Calculated properties

At the rev-vdW-DF2 level, SiH2F2* on Si-terminated C54-TiSi2(111) (remark: this method missed its lab check; some starts fell apart, so it may be short-lived) shows an energy of adsorption (negative = exothermic) of -0.39 eV and an E_form (ref. HF(g), SiH4(g), H2(g)) of -2.87 eV.
According to RPBE-D3//r2SCAN+rVV10, Ti(OMe)4 adsorbed on Si(100)-(2×1), with one Cl on each dimer atom (coverage 0.85 per nm², intact) (remark: not checked against measurements; counts from the monomer, though the vapour can be largely dimers; at best metastable, as a reacted form is lower in r2SCAN+rVV10) has an adsorption energy, defined as E(adsorbate/surface) − E(surface) − E(free adsorbate) of -0.46 eV.